PBEsol gives tetragonal UCo₂Pt₂Sn (space group #115) (2 + 2 superlattice) (remark: doubtful) a D_calc of 15.02 g/cm^3, a mean distance to the closest neighbouring atom of 2.581 Å, a unit cell dimension a of 5.216 Å, a unit-cell parameter c of 7.028 Å, an average bond length from Co to its 6 closest atoms of 2.505 Å and an average bond length from Pt to its 6 closest atoms of 2.630 Å.
r²SCAN gives hexagonal SrCuP (space group #187) a volume of 20.8 Å3/atom.
HSE06 predicts that orthorhombic BaEuZn₄Si₃Ge (space group #38) (1 + 1 superlattice) has a volume of 20.1 Å3/atom.
PBEsol gives Ti2ZnO (space group Cmcm) an E_f of -1.45 eV/atom.
SevenNet-0 (machine-learned potential) gives orthorhombic Ti₆SnGeN₂ (space group #38) (1 + 1 superlattice) a VRH shear modulus G of 51.14 GPa, a VRH Young's modulus of 137.3 GPa, a Γ-point frequency of the computational cell's topmost phonon branch of 490.5 cm^-1, a polycrystalline Poisson's ratio ν (Hill average) of 0.342, a longitudinal wave velocity of the polycrystalline aggregate of 6.055 km s⁻¹ and an aggregate shear-wave velocity VS of 2.966 km s⁻¹.
r²SCAN gives AlB2-type HfB2 (space group P6/mmm) a unit cell dimension a of 3.137 Å, a unit-cell parameter c of 3.479 Å, a D_calc of 11.21 g/cm^3, a mean distance to the closest neighbouring atom of 2.044 Å and an average bond length from Hf to its 12 closest atoms of 2.511 Å. Experiment gives it a = 3.142, c = 3.474 Å (C32, Hf-rich) and a density of 11.2 g/cm³ (hexagonal, theoretical density).
WC predicts that tetragonal Sc₂AuCd (space group #123) has an electronic DOS in a window of about ±0.4 eV centered on the Fermi energy of 0.941 states/eV per atom.
r²SCAN gives chalcopyrite ZnSiAs₂ an E_f of -0.28 eV/atom. When ZnSiAs2 (I-42d) is measured, the formation enthalpy is -92.9 kJ/mol.